Task: estimate the r²SCAN+rVV10 result for Ba/Ta co-doped orthorhombic Pbcn HfO2 with 6.25% Ba and 12.5% Ta on the cation sites (zero stress, one Hf26Ta4Ba2O64 special quasirandom structure (SQS)).
Answer: effective coordination number (ECN) of Ta 5.7, average bond length of Ta 1.992 angstrom, effective coordination number (ECN) of Hf 5.8, average bond length of Hf 2.087 angstrom, effective coordination number (ECN) of Ba 7.0 and average bond length of Ba 2.566 angstrom